{"formula": "NiBaSe2O8", "sg": "R-3", "case": "neutral oxygen-site vacancy (4-fold site), 36-atom cell", "xc": "DFT (r2SCAN)", "net spin magnetic moment per cell [Bohr magnetons]": 6, "largest local magnetic moment (spin contribution) [Bohr magnetons]": 1.712}